First-principles data

* BaSrSn6 (space group P-6m2): r²SCAN total DOS at the Fermi energy calculated with SOC 0.37 per eV per atom
* AlZn$_{2}$PtSr (space group Imm2): r²SCAN total DOS at the Fermi energy calculated with SOC 0.45 per eV per atom
* PtGdSi (space group I4$_{1}$md): r²SCAN total DOS at the Fermi energy calculated with SOC 0.53 per eV per atom
* HfTi2As2 (space group P4/mbm): r²SCAN total DOS at the Fermi energy calculated with SOC 0.44 per eV per atom
* TaHf$_{3}$Sc$_{2}$N$_{6}$ (space group C2/m): r²SCAN total DOS at the Fermi energy calculated with SOC 0.25 per eV per atom, cohesive energy E$_{c}$ including the spin-orbit interaction 7.10 eV atom⁻¹
* Ca2Pt4AuGa3 (space group P-4m2): r²SCAN total DOS at the Fermi energy calculated with SOC 0.38 per eV per atom
* SnZr$_{4}$Sb$_{7}$ (space group Pm): r²SCAN total DOS at the Fermi energy calculated with SOC 0.27 per eV per atom
* Ti2Pd3Sn (space group P-3m1): r²SCAN total DOS at the Fermi energy calculated with SOC 0.81 per eV per atom